DFT-r2SCAN gives the tetragonal Ta₄WGeB₂(001) surface (I4/mcm) (remark: on the Ta side of (001), next to Ta) a dissociation barrier of adsorbed H₂O (r2SCAN) of 0.09 eV, a r2SCAN energy of H₂O fragments coadsorbed on neighboring sites of -3.50 eV and a r2SCAN transition-state energy for H₂O dissociation of -0.889 eV.

DFT-r2SCAN predicts that interstitial H in Ba2Y2O5 (C2/m) has an excess volume of the cell with one added H atom over the pristine cell of 3.5 Å³ and a difference in total cell magnetic moment (with minus without one interstitial H atom) of 0.00 μ_B.

r²SCAN+rVV10 gives orthorhombic Rb₂Te₂ (Pbam) an incompressibility of 17 GPa.

DFT-r2SCAN gives rhombohedral Ra₃In₄O₉ (R3̄m) an incompressibility of 119 GPa.

DFT-r2SCAN gives orthorhombic Th₂HTe₃ (Pnma) a shear modulus G of 35 GPa and an E of 91 GPa.

r²SCAN+U (on a learned potential's structures, which DFT didn't relax again where its forces were small, with any size correction from that potential's own relaxations) predicts that pyrophanite (MnTiO₃) (R3̄) has a migration barrier Em for 3D O diffusion by the vacancy mechanism of 1.56 eV.

DFT-r2SCAN gives orthorhombic Ca₂Pt₂Ag (Immm) a crystallographic density Dx of 8.90 g/cm³, an energy above the lowest-energy combination of other phases of -32 meV atom⁻¹, an atomization energy per atom of 4.50 eV atom⁻¹ and a DOS at the Fermi level of 0.31 per eV per atom.

DFT-r2SCAN gives triclinic MgSi₁₂O₂₄ (P1) (NM calculation) a crystallographic density Dx of 2.41 g/cm³ and an atomization energy per atom of 6.25 eV atom⁻¹.